TaNbBr5Cl3 (space group P1) by DFT (PBE) (remark: doubtful: it includes the strain energy of another functional's geometry) => energy of mixing from Nb2Br5Cl3 and Ta2Br5Cl3 in the Cm structure -3.806 meV/atom